Simulation summary

orthorhombic Sr2HfO4 (Pbam, #55), +3% biaxial strain in the (001) plane by r2SCAN (remark: without LO-TO splitting) -> highest optical phonon frequency at Γ 612 cm^-1
tetragonal YScSn (P4/nmm, #129) by r2SCAN -> near-Fermi-level density of states (DOS, window half-width ≈ 0.2 eV) 0.727 states/eV per atom, ħω_p (directional average) 2.239 eV, in-plane Drude plasma frequency 2.304 eV, unscreened plasma frequency along c 2.103 eV, orientation-averaged ρλ product 30.12 10⁻¹⁶ Ω m², basal-plane resistivity scaling figure of merit (ρ_0λ) 28.64 10⁻¹⁶ Ω m²
tetragonal ScY4N5 (I4/m, #87) by r2SCAN -> harmonic average of the effective mass of holes over crystal directions 0.385 m_e
tetragonal Rb2LiTeH (P4/mmm, #123) by PET-OMat-S (machine-learned potential) -> cell volume per atom 30.7 Å³/atom
hexagonal ZrNiAuAl (P-6m2, #187) by r2SCAN -> e-ph resistivity at 300 K (I ∥ ab) 30.18 micro-ohm cm, phonon resistivity ρ_ph parallel to c at T = 300 K 95.47 micro-ohm cm, electron-phonon interaction constant lambda 0.319, mean free path of electrons at 300 K 6.203 nm
monoclinic NaLi2N9 (C2/m, #12) by PBEsol -> average high-frequency dielectric constant 2.693, isotropically averaged refractive index n(λ → ∞) 1.641
TiSn2C3 (P63mc) by PBEsol -> stiffness matrix element C13 75.43 GPa, stiffness matrix element C33 261.3 GPa, stiffness matrix element C44 47.05 GPa, VRH Poisson's ratio 0.300, polycrystalline P-wave velocity 6.265 km/s, polycrystalline shear wave velocity 3.348 km/s
rhombohedral Hf2NbCN (R3m, #160) by PET-MAD-S 1.6 (machine-learned potential) -> stiffness matrix element C44 79.77 GPa, VRH Poisson's ratio 0.287, polycrystalline P-wave velocity 5.282 km/s, polycrystalline shear wave velocity 2.889 km/s, elastic-constant Debye temperature T_D 401.1 K
CaMg2Al2N4 (Cm) by r2SCAN -> CBM effective mass 0.32 m_e
CuHf2P3 (P-4m2) by PBEsol -> K_0 145 GPa
rhombohedral Ir4P4Te3S (R3, #146), +3% biaxial strain in the (0001) plane, other dimensions held by MACE-MPA-0 (machine-learned potential) -> softest optical mode frequency at q = 0 (negative if unstable) 91.56 cm^-1
wurtzite ZnTe by SOGGA -> energy relative to zinc blende 5.51 meV per atom